Calculated properties

C₂₄H₁₂B₂N₄S₄ [P1̄, #2], at 1 GPa | HSE06+D3(BJ) | lowest optical phonon at the zone centre (negative if imaginary): 40.16 cm⁻¹
yttrium ruthenium zinc germanide Y₃RuZn₃Ge₂ [P6̄2m, #189] | DFT (PBEsol) | lowest optical phonon at the zone centre (negative if imaginary): 94.36 cm⁻¹
BaSrPCl [R3m] | PET-MAD-S 1.6 (machine-learned potential) | lowest optical phonon at the zone centre (negative if imaginary): 84.82 cm⁻¹
Ba-Ag-Al compound BaAg₂Al [Cmcm, #63] | MACE-MPA-0 (machine-learned potential) | lowest optical phonon at the zone centre (negative if imaginary): 34.50 cm⁻¹